{"compound": "GaAl₂As₃ (gallium aluminum arsenide)", "space_group": "#156", "system": "(112̄0) surface, film thickness 4.0 Å", "method": "LDA", "remark": "doubtful: it includes the strain energy of another functional's geometry", "surface energy [J/m²]": 0.75}
{"compound": "WP2", "space_group": "C2/m", "system": "(100) surface, 7.4 Å film", "method": "AM05", "remark": "doubtful: it includes the strain energy of another functional's geometry", "surface energy [J/m²]": 1.83}
{"compound": "MgO", "space_group": "Fm-3m", "system": "(110) surface, 4.5 Å film", "method": "PBE", "remark": "doubtful: it includes the strain energy of another functional's geometry", "surface energy [J/m²]": 2.28, "observed": "MgO (Fm-3m): mean surface energy 1 J/m² (298 K, in vacuum or inert gas)"}
{"compound": "NbTiO₄ (niobium titanium oxide)", "space_group": "#119", "system": "(100) surface, film thickness 3.9 Å", "method": "r²SCAN", "remark": "doubtful: it includes the strain energy of another functional's geometry", "surface energy [J/m²]": 0.70}
{"compound": "TiGe (titanium germanide)", "space_group": "#194", "system": "(0001) surface, film thickness 10.1 Å", "method": "LDA", "surface energy [J/m²]": 1.54}
{"compound": "MgZnSSe", "space_group": "#156", "system": "(112̄0) surface, film thickness 6.0 Å", "method": "LDA", "remark": "doubtful: it includes the strain energy of another functional's geometry", "surface energy [J/m²]": 0.51}
{"compound": "LiMg2Ag", "space_group": "Fm-3m", "system": "(110) surface, 9.4 Å film", "method": "SevenNet-l3i5 (machine-learned potential)", "surface energy [J/m²]": 0.53}
{"compound": "Al₂PAs", "space_group": "#160", "system": "(112̄0) surface, film thickness 9.9 Å", "method": "PET-OMAD-S+D3(BJ) (machine-learned potential)", "surface energy [J/m²]": 1.16}
{"compound": "NbGa3", "space_group": "I4/mmm", "system": "(100) surface, 7.7 Å film", "method": "PET-OMAD-S (machine-learned potential)", "surface energy [J/m²]": 1.57}
{"compound": "NaInTe2", "space_group": "I4/mcm", "system": "(101) surface, 8.1 Å film", "method": "PBEsol", "surface energy [J/m²]": 0.42}
{"compound": "Li₂CaSi (lithium calcium silicide)", "space_group": "#123", "system": "(110) surface, film thickness 7.5 Å", "method": "PW91", "remark": "doubtful: it includes the strain energy of another functional's geometry", "surface energy [J/m²]": 0.35}
{"compound": "Ti₂NbN₃ (titanium niobium nitride)", "space_group": "#71", "system": "(001) surface, film thickness 9.1 Å", "method": "PBE", "remark": "doubtful: it includes the strain energy of another functional's geometry", "surface energy [J/m²]": 2.48}